A complex of vanadium replacing Si and F replacing C in 4H-SiC in P63mc (4H polytype, charge -1, spin 3/2, on the hexagonal site of Si and the quasi-cubic site of C, about Cs symmetry, nucleus: V with 1 F at 1.97 Å and 3 C at 2.04 to 2.13 Å, part of the defect and with the most spin) was studied in r2SCAN on HSE06 geometries (remark: not checked against measurements), where its quadrupole coupling eQVzz/h of ⁵¹V equals 6.55 MHz.